First-principles data

crystal & space group & theory & mean atoms-in-molecules (AIM) charge on Ca [e] & mean atoms-in-molecules (AIM) charge on Rh [e] & mean atoms-in-molecules (AIM) charge on Si [e] \\
\hline
Ca2RhSi3 & Fmmm & r²SCAN & 1.42 & -1.49 & -0.45 \\